At the HSE06 level, an Ir dopant on a Zn site (Ir_Zn) in cubic zinc monoselenide shows a distance from the Ir atom to its nearest neighbour, Se (charge -1) of 2.43 Å and a displacement of the Ir atom from the lattice site (charge -1) of 0.37 Å.